Simulation summary

* Rb4Al5In [Imm2, no. 44]: PBEsol E_form 0.04 eV per atom
* Ti3Ge2 [P4/mbm, no. 127]: MS0 (remark: doubtful: it includes the strain energy of another functional's geometry) E_form -0.72 eV per atom
* Fe2GeO5 [Cmcm, no. 63]: PBEsol E_form -1.33 eV per atom
* Hg4ZnSe2Te3 [R3m, no. 160]: r2SCAN E_form -0.27 eV per atom
* K3CrH6 [Fm-3m, no. 225]: PBEsol E_form -0.18 eV per atom
* Ga4Al2N3AsP2 [R3]: PBEsol E_form -0.39 eV per atom
* La6GeTe5 [C2/m, no. 12]: r2SCAN E_form -1.76 eV per atom
* SrCaRuCuZn6 [Cm]: r2SCAN E_form -0.16 eV per atom
* SrMgPd2 [R-3m]: BEEF-vdW (remark: doubtful: it includes the strain energy of another functional's geometry) E_form -0.61 eV per atom
* MgSn4Te5 [R-3m, no. 166]: PET-MAD-S 1.6 (machine-learned potential) E_form -0.41 eV per atom
* Ca2MoO5 [C2, no. 5]: r2SCAN E_form -2.80 eV per atom
* MoIr5 [C2/m]: PET-OMAD-S (machine-learned potential) E_form -0.18 eV per atom
* Ti2TaSi5Ge [P1, no. 1]: r2SCAN+D3(BJ) E_form -0.54 eV per atom
* Mg12RhIn3 [P4/mmm]: PBEsol E_form -0.12 eV per atom
* Pt2AuCu [P63/mmc]: PET-MAD-S 1.6 (machine-learned potential) E_form -0.07 eV per atom
* Sr3Au6Zn3Al2Ga [F222, no. 22]: PBEsol E_form -0.56 eV per atom
* V2FePt6 [P-62m]: SevenNet-0 (machine-learned potential) (remark: not the ground state) E_form -0.37 eV per atom
* Ni2Zn3Ge [Fd-3m, no. 227]: LDA (remark: doubtful: it includes the strain energy of another functional's geometry) E_form -0.26 eV per atom
* Mg2LaZn2Sn2 [R-3m, no. 166]: PBEsol E_form -0.32 eV per atom
* La4Ir4ZnPd3 [P2/m]: PET-OMAD-S (machine-learned potential) E_form -0.75 eV per atom
* Sn2Te3S [Fmm2]: rVV10 E_form -0.14 eV per atom
* Sr4Pt2Cd6Al5Ga3 [Fmm2, no. 42]: PBEsol E_form -0.37 eV per atom
* Bi2Sb4O8BrCl [I4/mmm, no. 139]: TPSS E_form -1.29 eV per atom
* BaSbO2Cl [Cmcm]: LDA (remark: doubtful: it includes the strain energy of another functional's geometry) E_form -2.41 eV per atom